Computed values

Compound; System; Functional; Remark; Result
H adatom on clean Ni(111); coverage 1.20 per nm²; rev-vdW-DF2; -; shortest bond from adsorbate H to surface Ni 1.70 Å
SiMe4 adsorbed on bare NiSi(010), in the setting Pnma, whose b is the shortest axis; coverage 0.89 per nm², intact; r²SCAN+rVV10; "the thin slab distorts; the surface is metastable, as it has a lower form"; "shortest bond from adsorbate H to surface Ni 2.06 Å; largest change in C-H bond length on adsorption 0.017 Å; largest change in Si-C bond length on adsorption 0.012 Å"